First-principles data

Compound; System; Theory; Remark; Result
clean Co(0001) surface; "surface Co atom (bonded to 9 Co, and to C of the adsorbate; level with the adsorbate-free surface's top heavy atom; one of 6 alike) beside reacted GaMe3 (split into CH3Ga (on Co) and 2 × CH3 (on Co)), surface coverage 1.19 nm⁻²"; r2SCAN on r2SCAN+rVV10 geometries; other products may be lower; "net Bader charge of the cobalt atom in the ground state 0.12 e; QTAIM charge of Co in the presence of the core hole, including the hole's charge -0.01 e; ground-state μ_spin(Co) 1.82 μ_B; Co local spin moment in the core-ionized state 0.47 μ_B"
dehydrated amorphous SiO2 with strained, exposed Si sites and 1.4 free OH/nm²; "Co atom (in C7H5CoO2; bonded to 7 C, and to Si of the surface) of reacted CoCp(CO)2 (inserted into a surface Si-O bond), surface coverage 0.69 nm⁻²"; r2SCAN on r2SCAN+rVV10 geometries; "one small patch, and a learned potential made the glass; the surface is metastable, as it has a lower form; other products may be lower"; "net Bader charge of the cobalt atom in the ground state 0.31 e; QTAIM charge of Co in the presence of the core hole, including the hole's charge 0.17 e; core-hole-induced increase in the adsorbate's Bader electron count (overestimates CT) 0.34"
Co/1H-WSe2 free-standing monolayer with two adjacent top-face Se monovacancies (one Co atom); as adsorbed, incident from above; r2SCAN+rVV10; -; "net Bader charge of Co -0.02 e; Co magnetic moment (Hirshfeld) 1.45 μ_B; total magnetic moment 1 μ_B; nearest-neighbour Co–W distance 2.34 Å; nearest-neighbour Co–Se distance 2.50 Å"
one Co interstitial in porous carbon-doped oxide (SiCOH) with a methyl-to-Si ratio of 2/3; charge state 0, averaged over cells; r²SCAN; the glass is a bond-switching model; "Bader charge of Co at the start of migration 0.85 e; net magnetic moment (spin) before the hop 2.3 μ_B; distance between Co and the closest neighboring atom in the initial configuration for migration 1.54 Å; strain energy of the amorphous host at the initial state of the hop 5.05 eV"